DFT results

When an O atom (in O2Ru; bonded to Ru, and to 3 Mo of the surface; one of 2 alike) of reacted RuO4 (split into ORu (on Mo) and 3 × O (on Mo)) on clean Mo(110) surface (coverage 0.89 × 10¹⁴ cm⁻²) is calculated with r²SCAN ΔSCF on r²SCAN+rVV10 geometries (remark: its lab check passed, but had no case like this; other products may be lower), the O 1s BE (vs. EF, one-point calibration to experiment) is 530.54 eV.